r2SCAN on HSE06 geometries run on w-AlN, Sc-B pair (Sc_Al–B_Al), charge -1, spin 1/2, about C1 symmetry, nucleus: N with 1 B at 1.55 Å, 2 Al at 1.91 to 1.93 Å and 1 Sc at 2.11 Å, 2.11 Å from the atom with the most spin finished: quadrupole coupling eQVzz/h of ¹⁴N = -1.66 MHz, net spin on the atom (in its Voronoi cell) = 0.055 electrons